Calculated properties

| compound | symmetry | system | theory | remark | ω_max(Γ) [1/cm] |
|---|---|---|---|---|---|
| Pb4SnTe5 | Immm | - | PBEsol | without LO-TO splitting | 115 |
| orthorhombic CdMg3SeTe3 | Amm2, No. 38 | - | r2SCAN | without LO-TO splitting | 287 |
| Mg2YAg3 | P4/mmm | - | PBEsol | without LO-TO splitting | 231 |
| NiAs-type ScTe | P63/mmc | -1% biaxial strain in the (11-20) plane | LDA | without LO-TO splitting | 242 |
| tetragonal K2AlH5 | P4/mmm, No. 123 | - | r2SCAN+D3(BJ) | without LO-TO splitting | 1528 |
| B3AlP3As | Pmm2 | - | PBEsol | without LO-TO splitting | 735 |
| rhombohedral LaHBrI | R3m, No. 160 | at 2 GPa | r2SCAN+D3(BJ) | without LO-TO splitting | 1001 |
| monoclinic Be2Si2P3As | C2, No. 5 | - | N12 | without LO-TO splitting | 650 |